Simulation summary

Ga2Al4N3As3 [P3m1, #156] | PET-OMAD-S (machine-learned potential) (remark: without LO-TO splitting) | highest Γ-point phonon frequency: 697 cm^-1
As2TeO6 [Aea2] | LDA | calculated smallest valence-to-conduction band gap at the same k-point: 0.776 eV
Ag2SnSSe2 [Cmc21] | HSE06 | mean atomic volume: 26.9 Å³/atom
Cu2AlGaSSe3 [P1, #1] | PBEsol | directional harmonic mean hole mass ⟨1/m_h*⟩⁻¹: 0.282 m0 | G_VRH: 31.63 GPa | Young's modulus (Voigt–Reuss–Hill average): 83.31 GPa | Poisson's ratio (Voigt–Reuss–Hill average): 0.317 | longitudinal wave velocity of the polycrystalline aggregate: 4.872 km s⁻¹
WZr2Se3Te3 [Cm, #8], external pressure of 4 GPa | r2SCAN+SOC | N(E) within ~0.2 eV of E_F: 0.444 states/eV per atom
Hf2CoGe2 [C2/m], at 15 GPa | HSE06 | N(E) within ~0.2 eV of E_F: 0.348 states/eV per atom
AlAsSSe3 [P1, #1], +1.6% [010] uniaxial strain | HSE06 | lattice parameter a: 5.942 Å | unit cell dimension b: 6.115 Å | c lattice constant: 6.214 Å | density: 3.682 g/cm3 | mean NN distance: 2.273 Å | min. As–1NN distance: 2.189 Å
MnFePt2Ni4 [Pmm2, #25] | PBEsol | net magnetic moment μ: 1.21 μ_B/atom